Y2Ni2In (Immm); PET-OMat-S (machine-learned potential); volume: 20.2 Å^3/atom
Ru2CuAl6 (C2/m), at 10 GPa; DFT-r2SCAN; volume: 13.0 Å^3/atom
Ca3FeNb2O9 (P-3m1); DFT-PBEsol; volume: 12.2 Å^3/atom
Pb5Se5O (C2/m); DFT-PBEsol; volume: 26.7 Å^3/atom